First-principles data

| Crystal | Symmetry | Case | Theory | Remark | Energy released on relaxing charge state 0 from the equilibrium geometry of charge state -1 to its own [eV] | Mean number of phonons emitted (Huang–Rhys factor) on relaxing in charge state 0 from the charge -1 geometry | Effective phonon frequency ħΩ for charge state 0 in the 0/-1 configuration coordinate diagram [meV] | Effective phonon frequency ħΩ for charge state -1 in the 0/-1 configuration coordinate diagram [meV] | 0 K emission peak width (FWHM) for capture of a VBM hole by the -1 charge state [eV] |
|---|---|---|---|---|---|---|---|---|---|
| IGZO (InGaZnO4) | P2/m | Rh substitutional on Ga, ordered-cation model, N↑ − N↓ equivalent to 2 μB at q = 0 and 1 μB at q = -1 | r2SCAN meta-GGA | one charge would lose its carrier to a band; such values missed their lab check | 0.90 | 39 | 18 | 19 | 0.40 |